First-principles data

When tetragonal ordered Nb2.5Ta0.5Ir [No. 115] is calculated with SevenNet-l3i5 (machine-learned potential) (remark: without LO-TO splitting), the highest-frequency Γ mode without LO–TO splitting is 272 cm-1.

When orthorhombic GaBNP [No. 26] is calculated with GGA-PBEsol, the enthalpy of formation is -0.37 eV per atom.

We ran HSE on monoclinic Cs2KCo3Se6 [No. 12] ((100) plane strained biaxially by +1.2%) and found that its calculated band gap is 1.48 eV.

When monoclinic Ag5ScF8 [No. 12] is calculated with M06-SX, the calculated E_g^dir is 2.945 eV.